Calculated properties

DFT (r2SCAN) run on Rh2NbSn (I4/mmm) finished: principal EFG component Vzz at the Rh site = -0.58 ×10²¹ V/m², Rh-site field-gradient asymmetry parameter = 0.00, principal EFG component Vzz at the Nb site = 2.85 ×10²¹ V/m², Nb-site field-gradient asymmetry parameter = 0.00, Nb NQCC (absolute value) = 22.1 MHz, maximum niobium nuclear quadrupole resonance (NQR) frequency = 3.68 MHz
DFT (r2SCAN) run on Th2OsAg (P21/m) finished: minimum Th–Os interatomic distance = 2.83 Å, minimum Os–Ag interatomic distance = 3.08 Å
r²SCAN+rVV10 shifted to the HSE06 gap run on Bi2Se2S (Pnma) finished: long-wavelength limit of the optical refractive index n∞ = 3.76, high-frequency dielectric constant = 14.2, real part of the complex refractive index at 589 nm = 5.13, Δn(λ → ∞) = 0.323, optical birefringence at 589 nm = 0.602, E_onset (direct absorption, α = 1/μm) = 1.76 eV
hybrid DFT (HSE06) run on LaCs3Br6 (C2/c) finished: theoretical smallest valence-to-conduction band separation at the same k-point = 5.36 eV, theoretical Eg (with SOC) = 5.30 eV, theoretical min. direct gap (incl. SOC) = 5.30 eV
hybrid DFT (HSE06) run on V5Li6O12 (P1) finished: theoretical bandgap = 1.27 eV
DFT (r2SCAN) run on ZnPt2Sc2 (P4/mbm) finished: principal EFG component Vzz at the Sc site = 3.35 ×10²¹ V/m², Sc-site field-gradient asymmetry parameter = 0.08, Sc NQCC (absolute value) = 17.8 MHz, maximum scandium nuclear quadrupole resonance (NQR) frequency = 3.82 MHz, principal EFG component Vzz at the Zn site = 7.50 ×10²¹ V/m², Zn-site field-gradient asymmetry parameter = 0.00
r²SCAN+U run on Pd2MnF8 (C2/c) finished: electron density-of-states effective mass = 5.0 m_e, effective density of states at the conduction band edge at 300 K = 2.8e+20 cm⁻³, energy of the next same-spin conduction band above the lowest conduction band = 0.00 eV, mh* = 3.8 m_e, density of states effective mass of holes = 5.1 m_e, Nv at 300 K = 2.9e+20 cm⁻³
DFT (r2SCAN) run on ZnIr3Np2 (R-3m) finished: CIE L* = 80, a* coordinate in CIELAB color space = 1, yellowness (b*) = 1, CIE 1976 a,b chroma = 2
DFT (r2SCAN) run on CrHfB4 (Pbam) finished: μ0M = 0.27 T, Fermi-level spin polarization = 24 %
r²SCAN shifted to the HSE06 gap run on MoSc3N4 (P2/c) finished: long-wavelength limit of the optical refractive index n∞ = 3.92, high-frequency dielectric constant = 15.3, real part of the complex refractive index at 589 nm = 5.21, Δn(λ → ∞) = 0.528, optical birefringence at 589 nm = 2.120, E_onset (direct absorption, α = 1/μm) = 1.72 eV
DFT (r2SCAN) run on Ca2Pd3AgGe4 (P-4m2) finished: average Bader charge of Ca = 1.44 e, average Bader charge of Pd = -0.78 e, average Bader charge of Ag = -0.32 e, average Bader charge of Ge = -0.06 e
r²SCAN+rVV10 run on AuPd2F6 (C2/m) finished: B/G = 2.96, longitudinal wave speed cL = 2.68 km s⁻¹, vt = 1.29 km s⁻¹, Debye-averaged speed of sound = 1.45 km s⁻¹, Debye characteristic temperature = 174 K, lower limit of lattice thermal conductivity = 0.47 W/(m·K)
r²SCAN+rVV10 run on SrNaKCl4 (Imma) finished: electron band mass = 0.50 m_e
DFT (r2SCAN) run on Ni3AsP (P2_1/c) finished: n(Ni 3d) per atom summed over filled states = 8.8, EF-referenced center of mass of the occupied Ni 3d partial DOS = -2.55 eV, n(As 4s) per atom summed over filled states = 1.7, EF-referenced center of mass of the occupied As 4s partial DOS = -11.68 eV, n(As 4p) per atom summed over filled states = 3.6, EF-referenced center of mass of the occupied As 4p partial DOS = -4.21 eV
r²SCAN+rVV10 run on KBiCl4 (C2/c) finished: me* at 3° from a = 5.9 m_e, electron effective mass at 3° from c* = 9.9 m_e, b-axis electron effective mass = 21 m_e
hybrid DFT (HSE06) run on CaSeO3 (P2_1) finished: theoretical bandgap = 5.53 eV
DFT (r2SCAN) run on Al3Fe8Nb (P3m1) finished: formation energy from the elements = -0.08 eV per atom
DFT (r2SCAN) run on BaIrP2O8 (C2/m) finished: first-order pressure coefficient of the electronic gap = 2.2 meV/GPa, theoretical derivative of the band gap with respect to ln V = -0.14 eV, theoretical volume deformation potential of the minimum direct band gap = 0.28 eV, logarithmic derivative of the magnetic moment with respect to volume = -0.39, bulk modulus under hydrostatic loading = 63.8 GPa
r²SCAN+rVV10 shifted to the HSE06 gap run on Sc2SmTl3Te6 (C2/m) finished: index of refraction at 589 nm for light polarized 6° from the c-axis = 3.82, refractive index nb at 589 nm = 3.85, index of refraction at 589 nm approximately perpendicular to the bc-plane = 3.86
DFT (r2SCAN) run on Ni2CaSi (Cmcm) finished: Re εr at 633 nm wavelength = -2.2, imaginary part of the relative permittivity at 633 nm = 16
DFT (r2SCAN) run on Mg3Sc2Y (P4/mmm) finished: average Bader volume of Y = 23.3 Å^3, average Bader volume of Sc = 18.9 Å^3, average Bader volume of Mg = 29.2 Å^3
r²SCAN+rVV10 run on CdSrRbCl5 (C2/c) finished: E_above_hull = 95 meV/atom, cohesive energy = 3.48 eV per atom, theoretical density = 2.92 g/cm3
DFT (r2SCAN) run on CsCl-type RhMg finished: volume-specific absorption cross-section σ_abs/V of a small sphere in H₂O (400–700 nm) = 27 μm²/μm³, volume-specific absorption cross-section σ_abs/V of a small sphere in H₂O (700–1350 nm) = 5.1 μm²/μm³
DFT (r2SCAN) run on TiTa2Nb2B6 (Cmmm) finished: C11 = 595 GPa, C12 = 114 GPa, C13 = 156 GPa, C22 = 589 GPa, C23 = 151 GPa, C33 = 507 GPa
DFT (r2SCAN) run on MoP (I4_1md) finished: Mo-4d N(EF) per eV per Mo atom = 1.04, P-3p N(EF) per eV per P atom = 0.093
DFT (r2SCAN) run on Hg (Im-3m) finished: shortest Hg–Hg bond length = 3.27 Å
DFT (r2SCAN) run on CuInTiS3 (P21/m) finished: hole effective mass at 9 degrees from the crystallographic a direction = 0.39 m_e, valence-band hole effective mass at an angle of 9° to the reciprocal axis c* = 0.70 m_e, hole effective mass along b = 1.3 m_e
DFT (r2SCAN) run on YFeSn3 (Cmmm), 119Sn Mössbauer spectrum finished: mean isomer shift δ with respect to CaSnO3 or SnO2 = 1.90 mm/s
GW (G0W0@r²SCAN) run on Zn2Si2SbAs3 (C2) finished: theoretical smallest valence-to-conduction band separation at the same k-point = 1.50 eV, Z_VBM = 0.78, Z_CBM = 0.79, theoretical Eg (with SOC) = 1.41 eV, theoretical min. direct gap (incl. SOC) = 1.41 eV
DFT (r2SCAN) run on Pa2TeO8 (C2/m) finished: electron band mass = 1.30 m_e
DFT (r2SCAN) run on InMgY2N (P4/mmm) finished: C11 = 191 GPa, C12 = 34.1 GPa, C13 = 55.9 GPa, C33 = 130 GPa, C44 = 83.7 GPa, C66 = 67.3 GPa
DFT (r2SCAN) run on In3PtZr12 (P4/mmm) finished: plasma energy ħω_p = 2.65 eV, square root of the mean-square Fermi velocity = 2.35 ×10⁵ m/s, product of resistivity and mean free path = 18.3 ×10⁻¹⁶ Ω m², ωp,min = 2.22 eV, largest principal plasma frequency = 2.84 eV, resistivity–mean free path product along the best axis = 15.9 ×10⁻¹⁶ Ω m²